With r²SCAN on HSE06 geometries, we obtain for Ge on Zr's site next to Ge on Zr's site in monoclinic ZrO2 (P21/c) (charge +1, spin 1/2, about Ci symmetry, nucleus: Zr with 7 O at 2.03 to 2.44 Å, 3.92 Å from the atom with the most spin, mean of 2 alike) (remark: the isotropic part is numerically unsure by about 3 MHz; the isotropic part lacks core polarization; in a test radical the isotropic part was over 25% off the all-electron value) an isotropic hyperfine parameter a for zirconium-91 of -1.45 MHz.